Computed values

With r²SCAN+rVV10, we obtain for the (1 1 0) surface plane of In2BiP (I-42d, no. 122) an ionization potential of 4.79 eV.

Calculations on the (2 0 1) surface plane of V2Mo2C3 (C2/m, no. 12) with DFT-r2SCAN yield a work function of 4.01 eV.

With DFT-r2SCAN, we obtain for KNaSO4 (P3m1, no. 156) a shear modulus of 21 GPa and a Young's modulus of 53 GPa.

Calculations on C36 TiCo2 with DFT-r2SCAN (remark: the magnetic order is undecided) yield a largest atomic moment of 1.64 μB, a magnetisation of 0.62 T and a size of the spin polarisation at Fermi level of 38 %.

Calculations on Ni2Ge3O8 (Cmce, no. 64) with r²SCAN+U yield a volume of 10.3 Å³/atom.

Calculations on CaY2Te4 (P2/m, no. 10) with DFT-r2SCAN yield a formation energy of -1.75 eV/atom.

Calculations on Pr5Ru2O12 (C2/m) with r²SCAN+rVV10 yield a volume of 14.7 Å³/atom.

Calculations on Ruddlesden–Popper Ba3Zr2O7 with the RPA on formation and cohesion (on r²SCAN's orbitals) (remark: from hcp Zr) yield a formation energy by the RPA of -3.48 eV per atom.

With r²SCAN+U, we obtain for Ag3FeV2O8 (C2/c, no. 15) a formation energy of -1.58 eV/atom.

With DFT-r2SCAN, we obtain for Ba2CaSi4P6 (P21/m) (no spin) a density of 3.37 g/cm³ and a cohesive energy of 4.26 eV/atom.

Calculations on the (0 0 1) surface plane of NaMg4As3 (P4/mmm, no. 123) with DFT-r2SCAN (remark: may be polar) yield a surface energy of 0.62 J/m2.

Calculations on the (331) surface of SiTe (Fm-3m) with r²SCAN+rVV10 yield a surface energy of 0.47 J/m2.